Simulation summary

Q: What does rev-vdW-DF2 give for the band of the Si-O stretch of O bonded to Hf and Si (mixed with the Hf-O stretch of O bonded to Hf and Si; one mode per cell) at the reacting site before the step O-HfCl3* + H2Se → O-HfCl2(SeH)* + HCl (earlier: HfCl4 binds at O-H and loses Cl as HCl) on α-cristobalite SiO2(101) with 4.9 single silanols per nm² (1.6 nm² cell)?
A: The average length of the stretching bonds is 1.631 Å.

Task: estimate the GGA-PBEsol result for the band of the Mo-F stretch of F bonded to Mo and W (4 modes per cell) at the reacting site after the step WF6 → WF5* + F* on bare Mo(110) (1.1 nm² cell) (remark: the product may have lower forms).
Answer: average length of the stretching bonds 2.189 Å